Computed values

* delafossite KCeS<sub>2</sub>: r2SCAN+rVV10 nearest-neighbour bond length d(Ce–S) 2.87 Å, nearest-neighbour bond length d(K–S) 3.22 Å